Calculated properties

| formula | case | functional | remark | change in the ferromagnetic slab's spin moment on coating [μB per molecule] |
|---|---|---|---|---|
| clean nickel (111) surface | ordered monolayer of the thiol C12H26S (R-SH → RS* + ½ H2, R = dodecyl), 4.81 molecules per nm², 1 per cell | optB88-vdW on rev-vdW-DF2 geometries | not checked against measurements; uncertain by about 0.2 μB | -0.4 |